Formula	Case	Method	Remark	Core-level C 1s binding-energy shift (relative to C bonded to 3 H and C in gaseous iPrOH) [eV]
OH-terminated amorphous SiO2 (4.1 OH nm⁻²)	C atom (in a molecule with no bond to the surface; bonded to 3 H and C; one of 2 alike) of intact adsorbed iPrOH, adsorbed at a surface density of 0.69 × 10¹⁴ per cm²	PBEsol ΔSCF on r2SCAN+rVV10 geometries	not checked against measurements; one small patch, and a learned potential made the glass; the surface is metastable, as it has a lower form	-0.68